Crystal, Space group, Theory, Remark, ΔH_mix relative to HfO₂ (P42/mnm) and SiO₂ (P42/mnm) [meV atom⁻¹]
HfSiO4, I41md, r2SCAN, doubtful: the cell and its end members may not have kept one structure, 174.5